According to r2SCAN-D4//ωB97X-D3(BJ), the gas-phase ion-pair formation e⁻ + SiI(OMe)2 → Si(OMe)2⁺ + I⁻ + e⁻ (remark: not checked against measurements) has a 0 K thermochemical limit for the reaction of 6.90 eV.
According to transition-state theory on rev-vdW-DF2//r2SCAN+rVV10, the reaction O-H* + HfCp2Cl2 → O-Hf(C5H5)Cl2* + CpH (HfCp2Cl2 = dichlorobis(cyclopentadienyl)hafnium) at a full inhibitor layer of bis(dimethylamino)dimethylsilane (bound by SiMe2(NMe2)2 + H* → SiC4H12N* + C2H7N; 1.7 per nm²), less one molecule per cell, on amorphous HfO2 with 6.7 OH per nm² (1.19 nm² cell, gas at 10 Pa) (remark: not checked against measurements; from a constrained structure, not a true saddle; one patch of a glass that a learned potential made; with estimated vibrations) has a log10 of the site-normalised net rate (s⁻¹) at 150 °C, parallel reactions not considered of -16.4, a log10 of the site-normalised net rate (s⁻¹) at 250 °C, parallel reactions not considered of -13.6 and a log10 of the site-normalised net rate (s⁻¹) at 350 °C, parallel reactions not considered of -11.8.
At the RPBE//r2SCAN+rVV10 level, the etch step (*Si)3Si• + FNO(g) → (*Si)3SiF + NO(g) (the dangling bond taking F from FNO) on (111) surface of silicon with every outermost atom terminated by a single hydrogen atom (1.15 nm² surface cell) (remark: not checked against measurements) shows a reactant adsorption energy (negative if bound) of -0.68 eV.
At the transition-state theory on RPBE//r2SCAN+rVV10 level, the etch step *Cu + *Br → CuBr(g) (the Cu is an adatom, and takes Br from the terrace) on Cu(100) whose terrace holds 1.0 Br atoms per nm² (1.01 nm² surface cell) (remark: not checked against measurements; the products lie above the transition state) shows a log10 of the rate constant for crossing the barrier (in s⁻¹) at 25 °C of 10.5, a log10 of the rate constant for crossing the barrier (in s⁻¹) at 250 °C of 11.2 and a log10 of the rate constant for crossing the barrier (in s⁻¹) at 600 °C of 11.6.
According to r2SCAN+rVV10//rev-vdW-DF2, the reaction Mo(NH3)(Cp)* → Mo(NH3)* + (Cp)* on Mo/N-terminated β-Mo2N(001) (remark: the same calculation in rev-vdW-DF2 missed its lab check; DFT didn't follow the whole path) has an E_a from the adsorbed reactant of 0.95 eV.
At the r2SCAN on r2SCAN+rVV10 geometries level, a freestanding corundum-type Al2O3 (α phase, R-3c) nanosheet with (01-12) faces and a thickness of 8 cation layers (indexing cell: 4.8 × 4.8 × 13.0 Å, adsorbate: O (as peroxide), coverage per face: 1 O per 24 Å² cell) (remark: not checked against measurements) shows a specific surface energy (mean of both faces, relative to the crystal and free O2 at 0 K) of 2.71 J/m2, an energy relative to bulk corundum (α phase, R-3c) and isolated O2 at 0 K of 514.3 meV per cation, an oxygen adsorption energy E_ads per adatom in the peroxo configuration, with respect to the clean film and O2 (exothermic if negative) of 1.150 eV and a magnitude of the vacuum-level step across the film of 0.01 eV.
At the DFT (r2SCAN) level, the point defect Cl_P in zinc-blende GaP (F-43m) (charge state +2) shows a Cl self-force constant (same in all directions) of 2.5 eV/Å².
According to r2SCAN+rVV10, wurtzite AlN with In on 16.7% of the cation sites (stress-free, one quasi-random Al40In8N48 cell, uniform polarization reversal through the layered hexagonal structure) (remark: this method missed its lab check; real films switch at far lower fields) has a theoretical intrinsic coercivity from the steepest slope of the polarization-reversal path, forward of 36.1 MV/cm and a backward-switching intrinsic E_c, from the steepest gradient of the energy–polarization path of 36.0 MV/cm.
At the DFT (r2SCAN) level, an O atom (neighbours Ga at 1.81 Å (which has 4 O), Zn at 1.93 Å (3 O), Zn at 2.00 Å (5 O); 2.7 Å from the defect) at interstitial H (charge 0; as H on metal; nearest metals Zn at 1.6 Å, Zn at 1.7 Å, Zn at 2.6 Å, Zn at 2.7 Å and Ga at 3.3 Å) in amorphous Ga-Zn mixed oxide with a molar Ga-to-Zn ratio of 1:5 (remark: a learned potential made the glass; the structure isn't a minimum in HSE06; this form is never the stable one in HSE06) shows a ¹⁷O Fermi contact term of -15.2 MHz, an oxygen-17 principal hyperfine parameter A of smallest magnitude of 0.7 MHz, a ¹⁷O hyperfine principal value (intermediate in magnitude) of 0.9 MHz and a largest-magnitude principal component of the oxygen-17 hyperfine interaction of -47.1 MHz.
At the binary-encounter-Bethe (BEB) theory on Hartree-Fock orbitals with an ωB97M-V threshold level, gaseous MoFCl (name: chlorofluoromolybdenum) (remark: not checked against measurements; Hartree-Fock's electronic state may differ from DFT's) shows a total electron-impact ionization cross section Q_ion(70 eV) of 8.60 Å², a total electron-impact ionization cross section Q_ion(100 eV) of 8.52 Å², a total electron-impact ionization cross section Q_ion(200 eV) of 7.01 Å², a total electron-impact ionization cross section Q_ion(500 eV) of 4.26 Å² and a total electron-impact ionization cross section Q_ion(1000 eV) of 2.62 Å².
According to DFT (r2SCAN), a Zn atom (bonded to 4 O and 1 H; to 4 O without the defect; 1.65 Å from the defect) at interstitial H (charge -1; as H on metal; nearest metals Zn at 1.6 Å, Zn at 1.7 Å, In at 2.9 Å, In at 3.1 Å and Zn at 3.3 Å) in a-InGaZnO (In:Ga:Zn = 2:1:3) (remark: such values missed their lab check; a learned potential made the glass; usually not the lowest form at this charge) has a C_Q(⁶⁷Zn) of 14.8 MHz and a quadrupolar asymmetry of 0.35.
At the optB88-vdW//r2SCAN+rVV10 level, tricarbonyl(2,3-dimethylbutadiene)ruthenium adsorbed on β-Si3N4(0001) with 6.0 OH/nm² and 6.0 NH/nm² (1.50 nm² supercell) (remark: not checked against measurements; the slab has a lower form) shows an adsorption energy for molecular (undissociated) adsorption, negative if favorable of -0.79 eV.
According to LAK, Ru4LaB4 (P42/n) (geometry optimized at the r²SCAN level) has a ballistic conductance per unit area across the (001) plane of 0.478 ×10¹⁵ S/m², a ballistic conductance per unit area across the (100) plane of 0.368 ×10¹⁵ S/m², a ballistic conductance per unit area across the (110) plane of 0.374 ×10¹⁵ S/m², a ballistic conductance per unit area across the (101) plane of 0.461 ×10¹⁵ S/m² and a ballistic conductance per unit area across the (111) plane of 0.445 ×10¹⁵ S/m².
According to ωB97M-V/C-PCM//B3LYP-D4, ethylenediamine-assisted hydrolysis of the Si–O bond in SiF3-OSiH3 (SiO2 cluster model) in aqueous solution (1 M etchant plus 3 more explicit water molecules, associative channel, second alternative to the lowest channel identified) (remark: this method missed its lab check; rough, as a constrained structure stands in for a saddle) has a ΔG‡(25 °C, largest rise from reactants or any earlier minimum) of 64.7 kJ mol⁻¹.
According to r2SCAN+rVV10//PBE0-D3(BJ), the gas-phase reaction Si(CH3)3(OH) → Si(CH2)(CH3)2 + H2O (remark: not checked against measurements) has a heat of reaction, ΔH, at 298 K of 320.7 kJ mol⁻¹.
According to a mean-field microkinetic model on optB88-vdW//rev-vdW-DF2 (worse than guessing on published processes), ABC-type thermal ALD of Mo on Mo(110) (A = Mo(CH2CHCH2)Cp(CO)2, B = O3, C = H2) (doses: 10 Pa for 2 s then 100 Pa for 10 s then 100 Pa for 10 s, with 5 s purges) (remark: this model missed its lab check; the precursor already loosens a ligand as it lands; the model has no sink for the precursor's carbon, so any that stays limits growth; saturation is unsure, as dense layers rebuild the surface; no growth of Mo, with solid MoO2 favoured; that may be false, as this functional puts deposition too far uphill) has a net GPC (Mo, 100 °C) of 0.00 atoms/nm² and a net GPC (Mo, 200 °C) of 0.00 atoms/nm².
At the DD-RSH-CAM level, the point defect Zr_Sc in ordered Sc0.125Al0.875N (Cm) (atomically ordered alloy) (remark: a lower state may be missing; a charge may not be stable; a further charge may be stable; this method missed its lab check) shows a lowest value of q among the stable charge states of -1 e.
At the rev-vdW-DF2 level, the loss of one F atom from adsorbed Al(C2H5)F to the Al/Ir-terminated IrAl(110) surface, leaving Al(C2H5)* and F* (remark: this method missed its lab check) shows an E_a from the adsorbed reactant of 0.90 eV.
According to r2SCAN+rVV10 with PBEsol's Born charges and ε∞, TiO2 in the rutile structure with Sn occupying 1 of the Ti sites in 8 formula units (stress-free, space group C2/m, the ideal rutile cell's axes a ≤ b, single domain at 0 K and fixed strain) (remark: this method missed its lab check; undoped rutile TiO2 comes out much too soft) has a lowest principal static dielectric constant of 177, a middle eigenvalue of ε_static of 223 and a highest principal value of the static permittivity tensor of 374.
At the PBEsol (partly with r2SCAN force constants) + T-matrix and Boltzmann transport level, the point defect Si_In in ZB InAs (charge +1, defect conc. 1E20 cm-3, w/o free-carrier scattering) (remark: the same calculation in r2SCAN missed its lab check on dopants that give free carriers; the defect's scattering is probably a little low; the host's gap nearly or wholly closes in this functional) shows a κ_L reduction at 300 K of 28 % and an added lattice thermal resistivity Δ(1/κ_L) at 300 K of 19 m K/kW.
According to DFT (r2SCAN), substitutional Li solute on the Rh site at a coherent (111) twin boundary in Rh (Fm-3m) (remark: not checked against measurements) has an E_seg at the site nearest the fault plane, negative for binding of -0.123 eV.
At the HSE06 on r2SCAN geometries level, an O atom (bonded to 1 In, 1 Ga and 1 Zn; to 1 In, 1 Ga and 2 Zn without the defect; 3.46 Å from the defect) at interstitial H (charge -1; as a hydroxyl; nearest metals Zn at 2.4 Å, Zn at 2.5 Å, Zn at 2.7 Å, In at 3.2 Å and Ga at 3.3 Å) in InGaZnO4 in a low-density amorphous state at 5.53 g/cm³ (remark: such values missed their lab check; a learned potential made the glass; it may ionize in a larger cell; metals trap two of the electrons, and in HSE06 such forms are almost never as stable as charge +1; includes a lasting rearrangement of the glass) shows a ¹⁷O NMR quadrupolar coupling parameter C_Q of -5.36 MHz.
At the rev-vdW-DF2//r2SCAN+rVV10 level, the etch reaction GaF3(s) + 3 HI(g) → GaI3(g) + 3 HF(g) of periodic bulk crystal of GaF3 (R-3c) (remark: only r2SCAN+rVV10 has a lab check's verdict) shows an overall reaction energy, normalised to the number of atoms removed of 0.52 eV.
At the scalar-relativistic LDA level, an isolated neutral Rb–Pd atom pair (lowest-energy state found, with respect to the isolated atoms) (remark: not checked against measurements) shows an interatomic potential at 1.3 Å of 45.44 eV, an interatomic potential at 1.4 Å of 28.12 eV, an interatomic potential at 1.5 Å of 16.95 eV, an interatomic potential at 1.6 Å of 9.758 eV, an interatomic potential at 1.8 Å of 2.268 eV and an interatomic potential at 2 Å of -0.604 eV.
At the ωB97M-V/C-PCM//B3LYP-D4 level, the aqueous cleavage of the Zn-O bond of Zn(OH)(H2O)2-OZn(OH)(H2O)2 (a cluster model of an oxide of In, Ga, Zn or Sn, such as IGZO or ITO) by water (+3 explicit H2O, pure H2O, hydrolysis) (remark: this method missed its lab check; the metal has fewer neighbors than in many solids, so may react far more easily than its film; the metal may hold too few waters; ωB97M-V's barriers on metals are below measured ones; forms with a further bridge, which can be much lower, were left out) shows a ΔG‡(25 °C, largest rise from reactants or any earlier minimum) of 35.2 kJ mol⁻¹ and a log10 of the reaction rate per bond in 1/s from the Eyring equation for pure water at 25 °C of 6.6.
At the harmonic transition-state theory on rev-vdW-DF2 level, the reaction Si2H6* → SiH3SiH2* + H* on Ir(111) precovered with 3.1 acac per nm² (1.61 nm² cell, acac: acetylacetonate) (remark: this method missed its lab check on clean surfaces' barriers; the layer has a lower arrangement that the search missed; the barrier may be too high, as the path starts above the reactants' lowest state; the layer rearranges into a higher form than its reference, and a lower one may exist; the search may have missed a lower arrangement of the layer; the saddle is mainly another motion than the bond's breaking) shows a log10 of the probability of reaction per impinging gas molecule at 300 °C, provided the layer does not block it of -6.2.
At the r2SCAN+rVV10 + spin-orbit coupling level, substitutional Al on the Hf site in freestanding 1T-HfS2 monolayer (remark: such values missed their lab check) shows a trap level E_t − E_v (+2/+1) of -0.75 eV, a trap depth E_c − E_t (+2/+1) of 2.31 eV, an ε(+2/+1) − E_vac of -7.39 eV, a trap level E_t − E_v (+1/-1) of -0.06 eV, a trap depth E_c − E_t (+1/-1) of 1.62 eV and an ε(+1/-1) − E_vac of -6.70 eV.
According to LAK, CaBe2Ge2-type Pt2SrAs2 (geometry optimized at the r²SCAN level) has a ⟨v_F⟩ of 5.59 ×10⁵ m/s.
According to ωB97X-D3(BJ), gaseous BMe3(NH3)⁺ (doublet, cation of: amminetrimethylboron) has a center-to-ligand d_min(B–C) of 1.571 angstrom, a largest B–C separation between centre and ligand of 2.077 angstrom, a d(B–N) of 1.610 angstrom, a C-B-C bond angle (min.) of 100 °, a largest C–B–C bond angle of 126 ° and a narrowest C–B–N angle of 101 °.
According to B3LYP-D4/C-PCM, the HfO2 cluster model Hf(OH)3-OHf(OH)3 in the intermediate state of its Hf–O bond-breaking reaction with NH3 in water (3 further explicit waters, etchant at 1 mol/L, a path on which the metal first binds the new group; at this point: with the bond whole and a new group other than water on the metal) has a d(Hf–O) for the bond to the leaving group of 2.209 angstrom, a new Hf–N bond length of 2.399 angstrom and an angle between the newly bound group and the leaving group at the reaction center of 85 °.
According to LAK on r2SCAN geometries, an O atom (neighbours Ga at 1.93 Å (which has 3 O), Zn at 1.99 Å (4 O), Zn at 2.00 Å (4 O), Zn at 2.08 Å (3 O); 2.46 Å from the defect) at an O vacancy holding one H (charge 0; as H on metal; the missing O was bonded to 1 Ga and 3 Zn; nearest metals Zn at 1.7 Å, Zn at 1.9 Å, Zn at 2.3 Å, Ga at 2.7 Å and Zn at 3.3 Å) in amorphous Ga-Zn mixed oxide with a molar Ga-to-Zn ratio of 1:2 (remark: not checked against measurements; a learned potential made the glass; this form is never the stable one in HSE06) has a ¹⁷O Fermi contact term of -70.2 MHz, an oxygen-17 principal hyperfine parameter A of smallest magnitude of -59.2 MHz, a ¹⁷O hyperfine principal value (intermediate in magnitude) of -59.5 MHz and a largest-magnitude principal component of the oxygen-17 hyperfine interaction of -91.9 MHz.
At the r2SCAN ΔSCF on r2SCAN+rVV10 geometries level, a C atom (in C6H16HfN2; bonded to 3 H and N; C-N 1.47 Å) of reacted Hf(NEtMe)4 (split into C6H16HfN2 (on O and Si) and 2 × C3H8N (on Si)) on dried amorphous SiO2 substrate with exposed, strained silicon sites and 1.4 × 10¹⁴ free OH groups per cm² (surface concentration Γ = 0.69 nm⁻²) (remark: its lab check passed, but had no case like this; one small patch, and a learned potential made the glass; the surface is metastable, as it has a lower form; other products may be lower) shows a C 1s core ionization energy (relative to the vacuum level of the surface with no adsorbate, calibrated using one experimental peak) of 290.62 eV.